[r2SCAN] amorphous InGaZnO4 (cooled at 3 K/ps), Ga atom (neighbours O at 1.82, 1.82 and 1.85 Å; nearest metal Ga at 2.90 Å; 2.4 Å from the defect) at an O vacancy holding one H (charge 0; as H on metal; the missing O was bonded to 1 In, 1 Ga and 1 Zn; nearest metals Zn at 1.7 Å, In at 2.0 Å, Ga at 2.4 Å, Ga at 3.4 Å and Ga at 3.6 Å) (remark: a learned potential made the glass; this form is never the stable one in HSE06): s-projected atomic spin population (PAW sphere) = 0.039 electrons, p-projected spin density integrated over the atomic PAW sphere = 0.062 electrons, d-projected spin population within the atomic PAW sphere = 0.018 electrons